Crystal & Space group & Case & Theory & Work function [eV] \\
\hline
Nb$_{5}$W$_{4}$Mo(110) surface & P4/mmm, tetragonal & 4.5 Å thick & r²SCAN & 4.5 \\
ZnAl(100) surface & P4/nmm, tetragonal & 12.7 Å thick & rMGGAC & 4.0 \\
AgAl$_{8}$(001) surface & I4/mmm, tetragonal & 8.0 Å thick & HSE & 4.5 \\
W2Cr & - & (101) film, about 12 Å thick ({310} on the underlying cubic axes), with Mo for the outermost W & GGA-PBEsol & 3.7 \\